Calculations on the (100) facet of SnSb (tin antimonide) (Pmna) (6.0 Å film) with PET-OMAD-S (machine-learned potential) yield an E_surf of 0.3 J/m2.
With PBE+D3(BJ), we obtain for the (11-20) surface of GaAlO3 (R3c) (4.9 Å film) (remark: doubtful: it includes the strain energy of another functional's geometry) an E_surf of 2.0 J/m2.
With PET-MAD-S 1.6 (machine-learned potential), we obtain for alpha-tantalum hemicarbide(10-10) surface (P-3m1) (13.5 Å film) an E_surf of 3.8 J/m2.
Calculations on the (110) surface of BN (F-43m) (9.0 Å film) with PBEsol (remark: doubtful: it includes the strain energy of another functional's geometry) yield an E_surf of 3.1 J/m2.
With PBEsol, we obtain for Sr2PdO3(001) surface (Immm) (12.7 Å film) an E_surf of 0.7 J/m2.
With PW91, we obtain for InGaPAs(11-20) surface (P3m1) (4.1 Å film) (remark: doubtful: it includes the strain energy of another functional's geometry) an E_surf of 0.5 J/m2.
With PET-OMat-S (machine-learned potential), we obtain for CaGa2(11-20) surface (P6_3/mmc) (4.5 Å film) an E_surf of 0.8 J/m2.
With PBE, we obtain for Sb3N5(001) surface (Cmcm) (10.4 Å film) (remark: doubtful: it includes the strain energy of another functional's geometry) an E_surf of 1.4 J/m2.
Calculations on Ta2MoCo(110) surface (Fm-3m) (8.9 Å film) with MACE-MPA-0 (machine-learned potential) yield an E_surf of 2.5 J/m2.
With PBE, we obtain for TaNbAsP(100) surface (Imm2) (8.4 Å film) (remark: doubtful: it includes the strain energy of another functional's geometry) an E_surf of 2.4 J/m2.
Calculations on the (110) facet of AlAs (aluminum arsenide) (6.1 Å film) with PET-MAD-S 1.6+D3(BJ) (machine-learned potential) yield an E_surf of 1.0 J/m2.
Calculations on Ta2RuCo(110) surface (P4/mmm) (8.5 Å film) with PBE+rVV10L (remark: doubtful: it includes the strain energy of another functional's geometry) yield an E_surf of 2.5 J/m2.
Calculations on InAlCTe(11-20) surface (R3m) (5.3 Å film) with MACE-MPA-0 (machine-learned potential) yield an E_surf of 0.6 J/m2.
With PBEsol+D3(BJ), we obtain for γ-aluminium hydride(010) surface (3.7 Å film) an E_surf of 0.6 J/m2.
Calculations on the (10-10) facet of ZnGeN2 (zinc germanium nitride) (R-3m) (5.1 Å film) with r2SCAN yield an E_surf of 1.5 J/m2.
Calculations on HfW(110) surface (Pm-3m) (9.3 Å film) with PBEsol yield an E_surf of 2.3 J/m2.
With EAM (force field), we obtain for AlCu(11-20) surface (P-6m2) (9.7 Å film) an E_surf of 1.4 J/m2.
Calculations on SnGeN2(010) surface (Ima2) (7.7 Å film) with SCAN (remark: doubtful: it includes the strain energy of another functional's geometry) yield an E_surf of 1.2 J/m2.
Calculations on the (110) surface of TiSiGe (F222) (6.4 Å film) with PBE yield an E_surf of 1.5 J/m2.
Calculations on Co4SiGe3(010) surface (Cm) (3.6 Å film) with SevenNet-l3i5 (machine-learned potential) yield an E_surf of 1.4 J/m2.
With PBE, we obtain for In2B(001) surface (Pnnm) (5.7 Å film) an E_surf of 0.6 J/m2.
With SevenNet-l3i5 (machine-learned potential), we obtain for TaNiAl2(100) surface (I-4m2) (3.7 Å film) an E_surf of 1.8 J/m2.
Calculations on δ-tungsten mononitride(11-20) surface (4.3 Å film) with PBE (remark: doubtful: it includes the strain energy of another functional's geometry) yield an E_surf of 2.2 J/m2.
Calculations on anatase titania(100) surface (7.6 Å film) with PBEsol (remark: doubtful: it includes the strain energy of another functional's geometry) yield an E_surf of 0.6 J/m2. Experimentally, TiO2 (anatase, I41/amd) has a mean surface energy of 0.7 J/m².
With r²SCAN+rVV10, we obtain for InAlP2(11-20) surface (R3m) (4.0 Å film) (remark: doubtful: it includes the strain energy of another functional's geometry) an E_surf of 0.8 J/m2.
Calculations on the (100) surface of Hf2Al3 (Fdd2) (9.5 Å film) with LDA (remark: doubtful: it includes the strain energy of another functional's geometry) yield an E_surf of 2.0 J/m2.
Calculations on Li2VAlO4(100) surface (Pmmn) (6.0 Å film) with CHGNet 0.3.0 (machine-learned potential) yield an E_surf of 0.4 J/m2.
Calculations on the (10-10) surface of L11 CoPt (R-3m) (4.6 Å film) with PET-OMat-S (machine-learned potential) yield an E_surf of 2.0 J/m2.
With PBE, we obtain for cubic V4GaS8(001) surface (9.7 Å film) an E_surf of 0.3 J/m2.
With PBEsol, we obtain for orthorhombic nickel germanide(001) surface (Pnma) (11.5 Å film) an E_surf of 1.7 J/m2.
Calculations on CoNiSi4(100) surface (C2/m) (6.2 Å film) with PET-OMAD-S (machine-learned potential) yield an E_surf of 1.5 J/m2.
With PBEsol, we obtain for the (11-20) surface of InScZnO4 (R3m) (5.1 Å film) an E_surf of 1.2 J/m2.